Relaxed structures from a DFT study of Cr on C's site in SiC (P63mc)

They can include metastable forms and reference structures, such as a clean host or a free molecule. Learned potentials proposed many of the starting structures, and made any amorphous part.

A periodic cell (C47CrSi48, charge +1, net moment 3 μB), relaxed in DD-RSH-CAM:
96
Lattice="0 0 10.0772 9.2335 5.3309 0 0 10.6619 0" pbc="T T T"
Si 1.561 2.665 0.001
Si 0.018 5.329 0.003
Si 3.088 5.33 0.004
Si 4.623 7.994 -0.001
Si 6.163 10.654 0.006
Si 4.628 13.314 0.003
Si 7.706 13.31 0.001
Cr 8.159 5.96 1.445
C 1.616 2.745 1.895
C 0.01 5.319 1.891
C 6.159 5.321 1.901
C 3.094 5.378 1.889
C 1.486 8.032 1.867
C 4.599 8.007 1.886
C 7.705 7.998 1.902
C 6.125 10.619 1.892
C 3.022 10.685 1.87
C 7.662 13.223 1.895
C 4.631 13.325 1.891
Si 1.393 9.857 2.446
Si 3.095 1.795 2.524
Si 4.614 4.442 2.532
Si 1.574 4.492 2.529
Si 3.054 7.15 2.518
Si 4.57 9.772 2.518
Si 7.694 9.775 2.534
Si 6.128 12.382 2.529
Si 9.223 12.413 2.522
Si 6.114 7.13 2.57
Si 0.153 1.969 2.691
Si 7.606 14.881 2.683
C 3.078 1.786 4.416
C 4.61 4.447 4.421
C 1.545 4.459 4.42
C 3.073 7.124 4.406
C 6.158 7.106 4.441
C 1.494 9.8 4.368
C 4.601 9.769 4.406
C 7.688 9.776 4.424
C 6.145 12.425 4.42
C 9.225 12.434 4.414
C 0.022 1.828 4.518
C 7.66 15.06 4.513
Si 4.617 2.666 5.044
Si 0.001 5.332 5.044
Si 3.079 5.348 5.042
Si 9.219 5.339 5.043
Si 1.528 8.009 5.006
Si 4.608 8.002 5.046
Si 3.063 10.665 5.007
Si 6.142 10.653 5.042
Si 1.573 2.701 5.082
Si 6.137 5.325 5.073
Si 7.69 8.015 5.075
Si 7.681 13.282 5.08
C 1.566 2.683 6.944
C 0.006 5.324 6.93
C 3.089 5.333 6.929
C 1.554 7.991 6.892
C 4.622 7.994 6.93
C 0.015 10.654 6.928
C 3.091 10.652 6.894
C 6.16 10.651 6.929
C 4.626 13.326 6.93
C 7.693 13.296 6.942
C 6.16 5.327 6.953
C 7.701 7.994 6.955
Si 1.549 6.216 7.547
Si 0.013 8.848 7.507
Si 3.082 8.884 7.544
Si 4.626 11.545 7.548
Si 1.579 11.559 7.509
Si 0.018 3.554 7.563
Si 3.101 3.561 7.572
Si 4.62 6.222 7.561
Si 7.71 6.21 7.551
Si 6.156 8.882 7.562
Si 7.7 11.529 7.572
Si 6.166 14.202 7.561
C 1.558 6.205 9.446
C 7.719 6.206 9.449
C 0.028 8.803 9.378
C 3.089 8.881 9.446
C 4.641 11.543 9.447
C 1.625 11.569 9.38
C 0.026 3.553 9.457
C 3.101 3.556 9.465
C 4.624 6.222 9.454
C 6.16 8.88 9.455
C 7.706 11.532 9.465
C 6.17 14.197 9.455
Si 0.166 10.565 9.849
Si 6.13 5.296 10.043
Si 7.714 8.037 10.043
Si 1.555 7.971 10.058
Si 3.11 10.661 10.061
